Calculated properties

crystal & system & theory & remark & result \\
\hline
amorphous Ga-Zn oxide (Ga:Zn = 5:1) & Ga atom (bonded to 5 O at 1.85 to 2.05 Å), defect-free, quenched sample 6 & LAK on r2SCAN geometries & such values missed their lab check; a learned potential made the glass & quadrupole coupling C_Q of ⁷¹Ga -14.7 MHz \\
a-Ga-Zn-O (cation ratio Ga:Zn = 2:1) & Ga atom (bonded to 4 O at 1.78 to 1.90 Å) (the higher in coupling of 2 such), non-defective cell, melt-quench realization 7 & r2SCAN with semicore states & such values missed their lab check; a learned potential made the glass; the sign means little, as η is near 1 & quadrupole coupling C_Q of ⁷¹Ga 33.5 MHz \\
a-In–Ga–Zn–O with cation ratio In:Ga:Zn = 2:3:1 & Ga atom (bonded to 4 O at 1.83 to 1.91 Å) (the lower in coupling of 2 such), non-defective cell, melt-quench realization 5 & r2SCAN with semicore states & such values missed their lab check; a learned potential made the glass & quadrupole coupling C_Q of ⁷¹Ga -18.3 MHz \\
a-In–Ga–Zn–O with cation ratio In:Ga:Zn = 1:4:1 & Ga atom (bonded to 5 O; 3.84 Å from the defect) at an O vacancy (charge +2; the missing O was bonded to 1 In, 2 Ga and 1 Zn; nearest metals In at 2.4 Å, Ga at 2.5 Å, Zn at 2.7 Å, Ga at 2.8 Å and Zn at 3.2 Å) & r²SCAN & such values missed their lab check; a learned potential made the glass; includes a lasting rearrangement of the glass & quadrupole coupling C_Q of ⁷¹Ga -20.3 MHz; field-gradient asymmetry η 0.45 \\
a-Ga2O3 & Ga atom (bonded to 5 O at 1.87 to 1.97 Å), non-defective cell, melt-quench realization 8 & LAK on r2SCAN geometries & such values missed their lab check; a learned potential made the glass & quadrupole coupling C_Q of ⁷¹Ga -10.7 MHz \\
amorphous In-Ga-Zn oxide (In:Ga:Zn = 3:2:1) & Ga atom (neighbours O at 1.86, 1.88, 1.94 and 2.10 Å; H at 1.63 Å; nearest metal Zn at 3.12 Å; 1.63 Å from the defect) at an O vacancy holding one H (charge +1; as H on metal; the missing O was bonded to 1 In, 2 Ga and 1 Zn; nearest metals Ga at 1.8 Å, In at 2.0 Å, Ga at 2.6 Å, Zn at 3.1 Å and Ga at 3.2 Å) & LAK on r2SCAN geometries & such values missed their lab check; a learned potential made the glass & quadrupole coupling C_Q of ⁷¹Ga -9.7 MHz; field-gradient asymmetry η 0.43 \\
amorphous In-Ga oxide (In:Ga = 1:2) & Ga atom (bonded to 5 O; 3.71 Å from the defect) at an O vacancy (charge +2; the missing O was bonded to 2 In and 2 Ga; nearest metals In at 2.0 Å, Ga at 2.3 Å, Ga at 2.4 Å, In at 2.5 Å and In at 3.5 Å) & HSE06 on r2SCAN geometries & such values missed their lab check; a learned potential made the glass & quadrupole coupling C_Q of ⁷¹Ga -12.3 MHz \\
a-In-Ga-O (cation ratio In:Ga = 1:5) & Ga atom (bonded to 4 O at 1.82 to 1.93 Å), non-defective cell, melt-quench realization 5 & LAK on r2SCAN geometries & such values missed their lab check; a learned potential made the glass & quadrupole coupling C_Q of ⁷¹Ga -18.8 MHz \\